r2SCAN predicts that a Mg2ZnIn(001) slab [P4/mmm] (terminated by half a layer of In, with Mg beneath) has an isotropic surface stress f (tensile positive) of 0.3 N/m.